{"formula": "4H-SiC(0001) slab whose top-layer Si atoms are each capped with a single F", "case": "etch step (*C)3SiF + HF(g) → (*C)2SiF2 + *CH (HF breaking the Si-C back bond), 0.98 nm² surface cell", "xc": "transition-state theory on r2SCAN+rVV10", "remark": "this method missed its lab check on barriers; on the hexagonally stacked one of this polytype's two terraces", "log₁₀ of the barrier-crossing rate (s⁻¹ per free site) from the gas phase at 25 °C and 1 Torr": -38.0, "log₁₀ of the barrier-crossing rate (s⁻¹ per free site) from the gas phase at 250 °C and 1 Torr": -20.8, "log₁₀ of the barrier-crossing rate (s⁻¹ per free site) from the gas phase at 600 °C and 1 Torr": -11.5, "log10 k (k in s⁻¹, reaction from the adsorbed state, 25 °C)": -31.4}
{"formula": "He–Os pair (neutral atoms, isolated)", "case": "for the lowest-energy unrestricted determinant found", "xc": "scalar-relativistic r2SCAN", "remark": "spin-contaminated, so the true ground state's may differ", "net number of unpaired electrons at 0.35 Å": 0.00, "net number of unpaired electrons at 0.4 Å": 0.00, "net number of unpaired electrons at 0.45 Å": 0.00, "net number of unpaired electrons at 0.5 Å": 0.00, "net number of unpaired electrons at 0.6 Å": 0.00, "net number of unpaired electrons at 0.7 Å": 0.00}